First-principles data

compound, space group, method, result
TiPdAs, "P-62m, No. 189", r²SCAN, C11 236 GPa; C12 116 GPa; C13 111 GPa; C33 211 GPa; C44 72.9 GPa
MnTi2Se4, "C2/m, No. 12", r²SCAN, C44 47.5 GPa; C55 39.7 GPa; C66 29.5 GPa; C15 -6.3 GPa; C25 1.3 GPa; C35 -2.2 GPa
Y2Pd2B2CN, "P4mm, No. 99", r²SCAN, C11 248 GPa; C12 126 GPa; C13 111 GPa; C33 333 GPa; C44 79.9 GPa; C66 123 GPa
KBi2CuS4, "Cmc2_1, No. 36", r²SCAN, C44 16.8 GPa; C55 17.3 GPa; C66 27.2 GPa
Sr6As3P, "P2_1/c, No. 14", r2SCAN+rVV10, C44 15.5 GPa; C55 4.1 GPa; C66 20.2 GPa; C15 0.0 GPa; C25 -1.8 GPa; C35 0.8 GPa
BaAgAuSe2, "Cmme, No. 67", r2SCAN+rVV10, C44 22.6 GPa; C55 24.0 GPa; C66 6.5 GPa
Sr3Cd8Ge4, "I4/mmm, No. 139", r²SCAN, C11 96.4 GPa; C12 26.1 GPa; C13 32.4 GPa; C33 101 GPa; C44 34.1 GPa; C66 23.5 GPa
C8H8Br4, "P2_1/c, No. 14", r2SCAN+rVV10, C46 -1.2 GPa